Calculated properties

* hydroxylated monoclinic HfO2(-111), with 2.3 terminal OH and 2.3 bridging OH per nm², C atom (bonded to 3 H and Al, and to Hf of the surface) of intact adsorbed AlHMe2, coverage 0.76 per nm²: r2SCAN+rVV10 (remark: a bond of the surface opens) shortest C–H bond 1.09 Å, max. C-H bond distance 1.10 Å, interatomic distance between bonded C and Al atoms 2.06 Å, C–Hf bond length to the surface 2.60 Å, height h above the top non-H atom of the adsorbate-free slab 0.8 Å
* α-cristobalite SiO2(101) with 4.9 single silanols per nm², C atom (in a molecule with no bond to the surface; bonded to 3 H and N; one of 6 alike) of intact adsorbed B(NMe2)3, coverage 0.61 per nm²: r2SCAN+rVV10 shortest C–H bond 1.09 Å, max. C-H bond distance 1.10 Å, interatomic distance between bonded C and N atoms 1.46 Å, height h above the top non-H atom of the adsorbate-free slab 2.1 Å